First-principles data

* cubic diamond (C), As-C pair (As(C)–C(i)), charge +2, spin 1/2, about Cs symmetry, nucleus: C with 3 C at 1.52 to 1.53 Å and 1 As at 1.81 Å, 4.11 Å from the atom with the most spin: r2SCAN on HSE06 geometries (remark: in a test radical the isotropic part was over 25% off the all-electron value) isotropic ¹³C hyperfine coupling a 23.9 MHz, axial ¹³C hyperfine coupling b (A∥ = a + 2b) 4.98 MHz